Calculated properties

YBiO₄ (I4₁/amd) by PBEsol (remark: doubtful) => total (electronic + ionic) dielectric constant 17.7
Ta₃Zn (Pm3̄n) by PET-MAD-S 1.6 (machine-learned potential) => Hill-averaged shear modulus G_H 59.59 GPa, Young's modulus (Voigt–Reuss–Hill average) 158.9 GPa, elastic constant C11 289.4 GPa, elastic constant C12 93.86 GPa, elastic constant C44 42.27 GPa, ν (Hill average) 0.334
AlGa₄NAs₄ (R3m) by r²SCAN+SOC => theoretical energy gap 0.00 eV
Rh₃Pt₄ (Immm), at 8 gigapascals by PBEsol => theoretical energy gap 0.00 eV
Ni₂TeSe₆ (P3̄1m) by PBEsol => D_calc 6.746 g/cm³, average nearest-neighbour interatomic distance 2.469 Å, unit-cell edge length a 6.468 Å, lattice parameter c 4.884 Å, average Ni-site bond length (6 nearest neighbors) 2.431 Å
cesium uranyl chloride (C2/m), +1.5% (001) biaxial strain by r²SCAN => lowest ω_opt(Γ) (< 0 if imaginary) 36.36 cm-1, average ε_∞ 2.730, zero-frequency electronic refractive index (directional average) 1.652 [lab value: unstrained Cs2UO2Cl4 (C2/m): refractive index = 1.674 (at 589 nm, middle principal value)]
K₂AlGaSe₄ (C2), C2 configuration, 33% heteroatomic pairs by r²SCAN => E_rel (reference: C2 ordering, 100% unlike pairs) -1.283 meV/atom
Ge₇Si (P4̄m2) by HSE03 => theoretical smallest direct gap 0.987 eV
manganese sulfide (R3̄m), in the unit cell of MnSe by PBEsol (remark: doubtful) => m_e* 1.85 mₑ
Mg₃LaHf₂ (P4/mmm) by HSE06 (remark: doubtful: it relaxed to a cell whose proportions differ from the given one's by over 8%; without LO-TO splitting) => ω_max(Γ) 258 cm-1
CdHfRh₄Zn₂ (P4/mmm) by PBEsol => theoretical energy gap 0.00 eV
C4N5S3 (P-1), at 1 GPa by HSE12s => theoretical energy gap 0.00 eV
Cu₆S₅Se (C222) by PBEsol => volume 17.3 Å3/atom
Sn₂TiS₃Te₃ (P3m1) by rev-vdW-DF2 (remark: doubtful: two programs disagree under rev-vdW-DF2) => volume 25.7 Å3/atom
Na₂MgSiS₄ (I4̄2m) by PBEsol => Debye characteristic temperature from elastic data 301.6 K
La₂BiTe (Pmmn) by r²SCAN => theoretical energy gap 0.00 eV